First-principles data

According to AM05, Nb1 O10 Sb1 Ta2 in #6 (+4.5% biaxial strain in the (010) plane) has a calculated band gap of 1.51 eV.
At the PBEsol level, Sc3Ti5N8 (scandium titanium nitride) in #166 (-2% uniaxial strain along [1-100]) shows a calculated band gap of 0.00 eV.
At the r2SCAN level, Pd3 S1 Se4 W1 in #156 shows a calculated band gap of 0.00 eV.
According to HSE06, SrMg2Ta2O8 (strontium magnesium tantalum oxide) in #160 has a calculated band gap of 5.01 eV.
According to PBEsol, CsNa4Cl5 (cesium sodium chloride) in #71 has a calculated band gap of 4.43 eV.
At the HISS level, MgNi2Te3 in P6322 (+0.8% biaxial strain in the (0001) plane) shows a calculated band gap of 0.00 eV.
At the PBEsol level, Ca1 Ge2 P2 in #166 (+0.8% biaxial strain in the (0001) plane) shows a calculated band gap of 0.00 eV.
According to M08-HX, CsTlSe (cesium thallium selenide) in #129 has a calculated band gap of 3.49 eV.
According to SOGGA, MnGa2Al6 intermetallic in #174 has a calculated band gap of 0.00 eV.
At the HSE06 level, Ta3Pt5 intermetallic in #65 shows a calculated band gap of 0.00 eV.
According to LDA, Y8Se3 (yttrium selenide) in #166 has a calculated band gap of 0.00 eV.
At the TM level, Br12 Cr1 Cs4 Si1 in #166 shows a calculated band gap of 0.00 eV.